DFT results

- underdense amorphous InGaZnO4 of density 4.75 g/cm³, O atom (neighbours Ga at 1.92 Å (which has 4 O), In at 2.16 Å (5 O), In at 2.26 Å (5 O), In at 2.49 Å (5 O); 2.73 Å from the defect) at an O vacancy holding one H (charge +1; as H on metal; the missing O was bonded to 2 In, 1 Ga and 1 Zn; nearest metals Ga at 2.0 Å, In at 2.0 Å, In at 2.5 Å, Zn at 2.8 Å and Zn at 3.5 Å): r²SCAN (remark: not checked against measurements; a learned potential made the glass; without the cell's charged background, about 0.2 eV higher per unit of positive charge; with the core hole its sign may differ) initial-state O 1s binding-energy shift (relative to its element's mean in the defect-free film) 1.00 eV, initial-state O 1s binding-energy shift (relative to the same atom without the defect) 0.68 eV